First-principles data

According to r2SCAN, the (116) Hf4MoIr3 surface in I4/mmm, no. 139 has a work function of 4.09 eV.
At the r2SCAN level, the (11-20) La3HfSb5 surface in P6_3/mcm, no. 193 shows a work function of 3.44 eV.
At the r2SCAN+rVV10 level, the (10-12) Ti2Sn surface in P6_3/mmc, no. 194 shows a work function of 4.09 eV.
At the r2SCAN level, the (20-1) ScTi2N2 surface in C2/m, no. 12 shows a work function of 3.15 eV.
According to r2SCAN, the (11-20) Ti3W13 surface in R-3m, no. 166 has a work function of 4.81 eV.
According to PBEsol, the (210) Mg2Hg surface in Pnma, no. 62 has a work function of 3.91 eV.
According to r2SCAN+rVV10, the (11-20) Ca3LaIn4 surface in R-3m, no. 166 has a work function of 3.16 eV.
According to r2SCAN, the (110) MgAuSb surface in F-43m, no. 216 has a work function of 4.11 eV.
According to r2SCAN, the (001) VCr8 surface in I4/mmm, no. 139 has a work function of 3.67 eV.
According to r2SCAN+rVV10, the (013) Rh2Sn surface in Pnma, no. 62 has a work function of 4.80 eV.
At the r2SCAN+rVV10 level, the (0001) HfTaFe4 surface in P-3m1, no. 164 shows a work function of 3.30 eV.
According to r2SCAN, the (105) Mn2Pd3 surface in I4/mmm, no. 139 has a work function of 4.60 eV.
According to r2SCAN+rVV10, the (102) ZnSiBi2 surface in I-42d, no. 122 has a work function of 4.23 eV.
According to r2SCAN, the (110) surface of Hf3InN in Pm-3m has a work function of 3.73 eV.
According to r2SCAN, the (111) surface of Ti3Sn in Pm-3n has a work function of 3.78 eV.
According to r2SCAN, the (011) ScCrC2 surface in Pmmn, no. 59 has a work function of 3.76 eV.
At the r2SCAN level, the (0001) Sc2Fe3Si surface in P6_3/mmc, no. 194 shows a work function of 3.40 eV.
According to r2SCAN, the (010) Zr2NbC2 surface in C2/m, no. 12 has a work function of 3.73 eV.
At the r2SCAN level, the (001) Hf4TiN4 surface in I4/m, no. 87 shows a work function of 2.82 eV.
According to r2SCAN, the (111) FeRh3Al4 surface in P4/mmm, no. 123 has a work function of 4.68 eV.
According to r2SCAN, the (111) Cs2Au4Cd5 surface in Fmmm, no. 69 has a work function of 2.80 eV.
According to r2SCAN, the (10-14) Zr2RhAl3 surface in R-3m, no. 166 has a work function of 4.18 eV.
At the r2SCAN+rVV10 level, the (101) Sc3Te2Se2 surface in C2/m, no. 12 shows a work function of 3.90 eV.
At the r2SCAN level, the (101) surface of LiTiPd6 in P4/mmm shows a work function of 4.39 eV.